Calculated properties

At the HSE06 level, a near-interface dangling-bond defect on a Si atom bonded to three C atoms, in SiO$_2$ on the polar (0001)/(000-1) surfaces of 4H-SiC (0.8 Å into the 4H-SiC from interface 1, the Si face, (0001), of 4H-SiC against SiO2) (remark: one site in one model; this method failed its lab check) shows a vertical +1 → 0 trap level referenced to the VBM of 4H-SiC of 2.40 eV, a reorganisation energy released in charge state 0 after vertical charge transition from +1 of 0.68 eV, a vertical 0 → +1 trap level referenced to the VBM of 4H-SiC of 0.85 eV, a reorganisation energy released in charge state +1 after vertical charge transition from 0 of 0.87 eV and a mass-weighted structural difference between the equilibrium geometries in charge states +1 and 0 of 2.0 amu^½ Å.